Computed values

inward diffusion of H at the ferromagnetic Co(0001) surface, the most weakly bound atom of an adsorbed layer of 10.5 H atoms/nm² (5 per cell), with the others left on the surface, from its most stable site up to 2.15 Å deep to that 2.15 to 4.3 Å deep, no tunneling
functional: RPBE + harmonic transition-state theory on rescaled rev-vdW-DF2 geometries and vibrations
remark: not checked against measurements
decimal logarithm of the rate constant k in reciprocal seconds at 200 °C: 6.5
decimal logarithm of the rate constant k in reciprocal seconds at 300 °C: 7.7
decimal logarithm of the rate constant k in reciprocal seconds at 400 °C: 8.5

ZB indium(III) phosphide, N<sub>P</sub>-P<sub>In</sub> complex, charge +1, spin 1/2, about C3v symmetry, nucleus: In with 4 P at 2.55 to 2.56 Å, 4.43 Å from the atom with the most spin, mean of 3 alike
functional: DD-PBE0 on HSE06 geometries
remark: this charge is never the stable one; the isotropic part lacks core polarization
A<sub>iso</sub>(¹¹⁵In): -8.24 MHz
¹¹⁵In dipolar hyperfine coupling T (A∥ = A<sub>iso</sub> + 2T): -0.27 MHz

amorphous In-Zn oxide (In:Zn = 1:5), Zn atom (neighbours O at 1.96, 1.96, 2.02 and 2.04 Å; nearest metal Zn at 3.10 Å; 2.66 Å from the defect) at interstitial H (charge +1; as a hydroxyl; nearest metals Zn at 2.4 Å, Zn at 2.4 Å, Zn at 2.5 Å, Zn at 2.6 Å and Zn at 2.7 Å)
functional: r2SCAN ΔSCF
remark: not checked against measurements; a learned potential made the glass; includes a lasting rearrangement of the glass; without the cell's charged background, about 0.2 eV higher per unit of positive charge
core-electron binding energy shift ΔCEBE of Zn 2p from the Zn mean in the defect-free film: -0.37 eV

amorphous-phase ZrF<sub>4</sub>, top Zr atom (originally bonded to 6 F) carrying 4 CH3 (the surface has 4 F fewer), lateral cell area of 1.39 nm²
functional: r2SCAN+rVV10
remark: one site of one small amorphous model
Zr Bader charge: 2.32 e
total Bader charge on the ligands: -1.92 e
displacement of the Zr atom away from the surface: 1.15 angstrom
shortest Zr-surface bond distance, d<sub>min</sub>: 2.23 angstrom
number of bonds still linking the Zr atom to the surface: 2

aqueous [Y(H3SiO4)2(H2O)6]⁺, dodecahedral, singlet, ligand bound by 2 O, protonated at O ×6; ligand, in any protonation state: silicate
functional: ωB97M-V/SMD//B3LYP-D4 with no outer waters
energy of the highest occupied molecular orbital: -10.476 eV
energy of the lowest unoccupied molecular orbital (which may be diffuse): 0.352 eV
gas-to-solution transfer energy (continuum solvent model): -478.4 kJ mol⁻¹
μ (center-of-mass origin): 22.53 D

the reaction Si2H6* → SiH3SiH2* + H* on Mo(110) precovered with 6.2 I per nm², 1.12 nm² cell
functional: harmonic transition-state theory on optB88-vdW//rev-vdW-DF2
remark: the same calculation in rev-vdW-DF2 missed its lab check on clean surfaces' barriers; any barrier to entering the layer is left out; the saddle is mainly another motion than the bond's breaking; may be too fast, as any rise to the separated fragments isn't counted; a reactant or product has no intact minimum
log10(reaction probability per collision from the gas) at 300 °C, site blocking by the layer ignored: -2.1

C substituting for O, with H added, near the a-HfO<sub>2</sub>/a-InGa<sub>3</sub>Zn<sub>2</sub>O<sub>8</sub> interface, depth in a-InGa<sub>3</sub>Zn<sub>2</sub>O<sub>8</sub> = 1.9 Å, relative to interface 1
functional: DFT-HSE06
remark: one site in one model; includes a wider rearrangement of the stack; a lower state of another sort isn't counted; its depth differs with its charge; not checked against measurements
energy released on binding a free H atom, with the defect in charge state +3 both before and after: 2.62 eV

amorphous oxide with a metal composition of In:Ga:Zn = 4:2:3, O atom (bonded to 2 In and 2 Zn; 3.21 Å from the defect) at an O vacancy holding one H (charge -1; as H on metal; the missing O was bonded to 1 In, 1 Ga and 1 Zn; nearest metals Ga at 1.8 Å, Zn at 2.5 Å, In at 2.6 Å, Zn at 3.0 Å and In at 3.5 Å)
functional: DFT-r2SCAN
remark: such values missed their lab check; a learned potential made the glass; it may ionize in a larger cell; metals trap two of the electrons, and in HSE06 such forms are almost never as stable as charge +1
C_Q (e²qQ/h) of ¹⁷O: -2.48 MHz
quadrupolar asymmetry: 0.19

β-silicon nitride (P6<sub>3</sub>/m), B<sub>Si</sub>-C<sub>N</sub> complex, N site with 3 Si ligands, mean bond length 1.73 Å, net spin moment 1 μB when the charge is +1 and 0 μB when it is 0
functional: DD-r2SCAN
remark: from an extrapolated curve; such barriers missed their lab check, and real ones can be far lower
ΔE<sub>b</sub> for hole capture, q = 0 (classical, from potential energy curves along the configuration coordinate): 0.02 eV
Marcus activation energy for hole capture by the defect in charge state 0: 0.00 eV

Al<sub>2</sub>O<sub>3</sub>/GaN(0001) with O_N near the interface, d = 1.1 Å from interface 2 into GaN, (000-1) N-face of GaN abutting Al<sub>2</sub>O<sub>3</sub>, NN: 1 Al + 3 Ga
functional: TASK
remark: one site in one model; one charge is only metastable; the same calculation in HSE06 missed its lab check
ε(+1/-1) − E<sub>VBM</sub>, GaN: 3.67 eV

step in which adsorbed PtF<sub>6</sub> and adsorbed B react to give adsorbed PtF<sub>5</sub> and adsorbed BF on Pt(111)
functional: rev-vdW-DF2
remark: this method puts whole depositions too far uphill
reaction energy with each species adsorbed separately: -2.98 eV

aqueous equilibrium [Bi(C2H8NO)(OH)(H2O)5]³⁺ ⇌ [Bi(C2H7NO)(OH)(H2O)3]²⁺ + 2 H2O + H⁺, ligand, in any protonation state: ethanolamine
functional: r2SCAN-D4/SMD//B3LYP-D4 with no outer waters and a literature proton hydration energy
remark: the same calculation in ωB97M-V/SMD missed its lab check; the method's mean absolute error on like measurements is 4.0 log units
acid ionization constant (pK_a) at 25 °C: -2.8

amorphous oxide with a metal composition of In:Ga:Zn = 1:3:6, O atom (bonded to 1 In, 1 Ga and 1 Zn; 3.98 Å from the defect) at an O vacancy with one H 2.9 Å away (charge -1; as H on metal; the missing O was bonded to 1 Ga and 2 Zn; the metals nearest to the vacant site are Ga at 1.5 Å, Zn at 1.7 Å, Zn at 1.8 Å, Zn at 2.7 Å and Ga at 3.3 Å)
functional: DFT-r2SCAN
remark: such values missed their lab check; a learned potential made the glass; metals trap two of the electrons, and in HSE06 such forms are almost never as stable as charge +1
C_Q (e²qQ/h) of ¹⁷O: 5.39 MHz
quadrupolar asymmetry: 0.37

inward diffusive transport of P at the mixed Al–Sc termination of Al<sub>3</sub>Sc(111), starting at the energetically preferred surface site and ending at the preferred site in the first 2.15 Å below the surface, 1.1 P atoms/nm²
functional: r2SCAN+rVV10 on rescaled rev-vdW-DF2 geometries
remark: not checked against measurements; the saddle leads to a state with a displaced host atom
overall ΔE‡ (no ZPE correction): 1.92 eV

Rh in place of one Ta atom 0.9 Å below the N-terminated ε-TaN(10-11) surface
functional: RPBE on rescaled rev-vdW-DF2 geometries
remark: the same calculation in rev-vdW-DF2 missed its lab check on pure metals; a host atom moved far off its site
ΔE<sub>sub</sub> (Rh from Rh(s), Ta to Ta(s)): 1.69 eV
energy of segregation from the corresponding site 3.3 Å deep to this site (negative if favorable): -1.23 eV

La-doped polar orthorhombic Hf<sub>0.25</sub>Zr<sub>0.75</sub>O<sub>2</sub> (Pca2₁) with La on 6.25% of cation sites and charge-compensating vacancies on 1.56% of O sites, stress-free, Zr<sub>23</sub>Hf<sub>7</sub>La<sub>2</sub>O<sub>63</sub> SQS supercell, one configuration
functional: DFT (LDA)
remark: not checked against measurements
mean electronic dielectric constant: 5.38

m-hafnia, N<sub>O</sub>-Ta<sub>Hf</sub> complex, O site with 3 Hf ligands, mean bond length 2.08 Å, net spin moment 1 μB when the charge is +3 and 0 μB when it is +2, metastable geometry at charge +2
functional: DD-r2SCAN
remark: one charge is never the lowest (negative U); the pair isn't bound at some charges; such barriers missed their lab check, and real ones can be far lower
electron capture barrier E<sub>b</sub> (classical, CCD, initial charge state q = +3): 2.08 eV
E<sub>b</sub> (Marcus), electron capture, q = +3: 1.62 eV

SiC (P63mc), interstitial Si at the threading edge (a-type) dislocation, 4H polytype, Burgers vector 1/3⟨11-20⟩, line along [0001], glide plane (1-100), lowest core structure found, one defect per 10.1 Å of line
functional: DFT-r2SCAN
remark: this method missed its lab check in Si; may not be converged with the cell's size; a better reconstructed core would probably bind less; may include the metastable core's own relaxation
segregation energy from the bulk (charge state +2) to the dislocation core (charge state 0), Fermi level at mid-gap, sign chosen so that positive means attraction: 10.68 eV
segregation energy to the dislocation for charge state +2, sign chosen so that positive means attraction: 9.24 eV
segregation energy to the dislocation for charge state +1, sign chosen so that positive means attraction: 11.22 eV
segregation energy to the dislocation for charge state 0, sign chosen so that positive means attraction: 11.68 eV

aqueous Si–N bond cleavage in Si(OH)<sub>2</sub>F-NHSiH<sub>3</sub> (Si3N4 cluster model) by H2O with the assistance of H<sub>3</sub>PO<sub>4</sub>, with 3 extra explicit water molecules and 1 M etchant, via an associative route
functional: ωB97M-V/SMD//B3LYP-D4
remark: this method missed its lab check
electronic energy of the entrance-channel complex relative to the separated-reactant asymptote: -49.3 kJ mol⁻¹

single Pb atom on unsupported 1H-phase MoSe<sub>2</sub> monolayer with a Mo vacancy and three of the Se atoms bonded to it also missing, cut from the upper face, where the adatom comes to rest from above, 2D periodic sheet model with 77 atoms
functional: HSE06+rVV10 on r2SCAN+rVV10 geometries
HOMO level, with the atom-side vacuum level as zero: -5.26 eV
lowest unoccupied level relative to vacuum on the atom side: -4.47 eV

cubic cobalt disilicide (Fm-3m), random distribution of Sb on the Si sublattice, Si-site fraction 18%, overall site fraction 12.1/100
functional: DFT-PBEsol
g(E<sub>F</sub>), electronic density of states per atom at the Fermi level: 0.29 states/(eV atom)

the reactant complex of the gas-phase protolysis Sc(MeCp)3 + N2H4 → Sc(NH2NH)(MeCp)2 + MeCpH, singlet; MeCpH: 1-methylcyclopentadiene
functional: ωB97X-D3(BJ)
entropy change from the isolated reactants at 298 K and 1 bar: -164.6 J/(mol K)
sum of Hirshfeld charges on the atoms of the first reactant: -0.17 e

wurtzite indium(III) nitride, point defect W<sub>In</sub>, defects of charge +3 at 1 × 10²⁰ cm⁻³, no scattering by free electrons or holes
functional: r2SCAN + T-matrix and Boltzmann transport
remark: this method missed its lab check on dopants that give free carriers; the defect's scattering is probably a little low
avg. phonon-defect relaxation rate 1/τ<sub>def</sub> (f = 0.5 THz): 0.027 ns⁻¹
avg. phonon-defect relaxation rate 1/τ<sub>def</sub> (f = 1 THz): 0.48 ns⁻¹
avg. phonon-defect relaxation rate 1/τ<sub>def</sub> (f = 1.5 THz): 2.9 ns⁻¹
avg. phonon-defect relaxation rate 1/τ<sub>def</sub> (f = 2 THz): 11 ns⁻¹
avg. phonon-defect relaxation rate 1/τ<sub>def</sub> (f = 3 THz): 59 ns⁻¹
avg. phonon-defect relaxation rate 1/τ<sub>def</sub> (f = 4 THz): 65 ns⁻¹

substitutional Mg at the Zr site 4.3 Å below the Si-terminated ZrSi<sub>2</sub>(021) surface, b > a > c
functional: BEEF-vdW on rescaled rev-vdW-DF2 geometries
remark: the same calculation in rev-vdW-DF2 missed its lab check on pure metals
ΔE<sub>sub</sub> (Mg from Mg(s), Zr to Zr(s)): 3.19 eV
energy of segregation from the corresponding site 4.6 Å deep to this site (negative if favorable): 0.10 eV

amorphous oxide with a metal composition of In:Ga:Zn = 2:3:1, O atom (of those within 4 Å) whose 1s level changes most at interstitial H (charge -1)
functional: r2SCAN ΔSCF
remark: not checked against measurements; a learned potential made the glass; without the cell's charged background, about 0.2 eV higher per unit of positive charge; some sites aren't minima in HSE06; some sites include a lasting rearrangement of the glass; most sites probably have a lower form
O 1s core-level shift (CLS) averaged over the 3 sites with 1 In, 1 Ga and 1 Zn as bonded neighbours, referenced to the mean O binding energy in the defect-free film: -0.62 eV

clean Ta(110), Si atom (bonded to N and 3 C; one of 2 alike) of intact adsorbed SiMe3(NHSiMe3), at a coverage of 0.81/nm²
functional: RPBE ΔSCF on r2SCAN+rVV10 geometries
remark: its lab check passed, but had no case like this
E<sub>B</sub>(Si 2p3/2) (E<sub>F</sub> = 0, calibrated to one experimental line): 101.37 eV

WSe2, recoiling Se atom, 2H polytype, bonded to 3 W, 150-atom cell at 0 K, at r2SCAN+rVV10's lattice, kicked about 3° off [000-1], 128° from pointing at a bonded neighbour, on a line that passes 0.2 Å from the W atom 4.9 Å ahead, one trajectory after a recoil of 46.9 eV
functional: RPBE on r2SCAN geometries
remark: not checked against measurements
highest potential energy of any trajectory frame, referenced to the ideal crystal: 32.22 eV

cleavage of the Ge–O bond by H<sub>3</sub>PO<sub>4</sub> in water for the Ge(OH)F<sub>2</sub>-OSiH<sub>3</sub> cluster model of oxidized SiGe, with 3 extra explicit water molecules and 1 M etchant, via an associative route
functional: LC-ωPBE-D3(BJ)/SMD//B3LYP-D4
remark: this method missed its lab check
free energy of the adduct INT4 relative to the isolated reactants at 25 °C: 6.0 kJ mol⁻¹
free-energy difference at 25 °C (fifth transition state, with Ge–O cleavage, minus separated reactants): 20.0 kJ mol⁻¹
relative free energy of the product complex (PC) at 25 °C, with the sum of the isolated reactants set to zero: 6.4 kJ mol⁻¹

α-cristobalite SiO<sub>2</sub>(101) with 4.9 Q³ silanols/nm², C atom (in C6H17HfN2S; bonded to 2 H, N and C; one of 2 alike) of the adsorbed product of the step O-Hf(NEtMe)3* + H2S → O-Hf(NEtMe)2(SH)* + HNEtMe (earlier: Hf(NEtMe)4 binds at O-H and loses NEtMe as HNEtMe), at a coverage of 0.61/nm²
functional: HSE06 ΔSCF on r2SCAN+rVV10 geometries
remark: its lab check passed, but had no case like this; the product may have lower forms
C 1s core ionization energy (relative to the vacuum level of the surface with no adsorbate, calibrated using one experimental peak): 290.59 eV

Ru (P63/mmc), solute Co on the (0001) surface, unreconstructed, with the B step (close-packed, with a triangular microfacet), on the vicinal (01-19) surface with terraces 10.5 Å wide on average, between A and B steps in turn, one Co per 8.1 Å of step, with Co in place of a step-edge Ru atom
functional: DFT-PBEsol
μ(Co): 1.3 Bohr magnetons

an O vacancy with added H near the interface of amorphous ZrO2 on amorphous Al2O3, 1.8 Å into the amorphous ZrO2 from interface 1
functional: DFT-HSE06
remark: one site in one model; a metastable level; the passivant doesn't stay bonded at the defect; its depth differs with its charge; this method missed its lab check
E<sub>t</sub> − E<sub>v</sub> (+3/+2), a-ZrO<sub>2</sub>: 4.23 eV
E<sub>t</sub> − E<sub>v</sub> (+2/+1), a-ZrO<sub>2</sub>: 1.69 eV

second intermediate in the aqueous cleavage of the Ti-O bond of Ti(OH)3-OSi(OH)3 (a cluster model of a silicate of Ti) by F⁻, 3 further explicit waters, etchant at 1 mol/L, a path on which the metal first binds the new group; at this point: with the bond whole and a new group other than water on the metal
functional: B3LYP-D4/C-PCM
Ti(central)–O(leaving) bond length: 2.563 angstrom
∠(new bond, bond to LG): 78 deg